Simulation summary

crystal  space group  method  result
RbKTl2Te2  No. 164  r2SCAN+rVV10  average electron effective mass 0.48 m_0
Y2SnGe2  Cmmm  r2SCAN  d_NN(Ge–Ge) 2.55 Å; NN Sn–Ge separation 2.84 Å; NN Y–Ge separation 2.97 Å
LaPdF7  No. 14  r2SCAN  pressure derivative of the band gap 30.2 meV/GPa; computed volumetric deformation potential of the energy gap -1.17 eV; computed change in the smallest direct energy gap per unit volumetric strain -1.15 eV; bulk modulus B 38.7 GPa
Ba2ZnSbSe5  No. 36  r2SCAN+rVV10  computed E_g^SOC 0.00 eV
Co2CrO5  C2/c  HSE06  computed electronic band gap 1.53 eV
TaNb2Te2Se4  P3m1  r2SCAN+rVV10  mean energy of the filled tellurium 5p states measured from the Fermi level -2.82 eV; Se 4p PDOS per atom integrated over occupied states 4.3; mean energy of the filled selenium 4p states measured from the Fermi level -3.05 eV
Cs2TiCl2F4  No. 12  r2SCAN+rVV10  energy separation between the two highest valence bands 0.00 eV
Mg3Au4Al2  No. 12  r2SCAN  lightness in the CIE L*a*b* color space 85; CIELAB red-green coordinate a* 2; yellowness (b*) 0.00; CIE 1976 a,b chroma 2